{"formula": "YScC", "sg": "#10", "case": "+2.4% [010] uniaxial strain", "xc": "DFT-HSE06", "calculated band gap Eg [eV]": 0.00}
{"formula": "NaK3TiS4", "sg": "#215", "xc": "evGW0@PBEsol", "calculated band gap Eg [eV]": 3.83}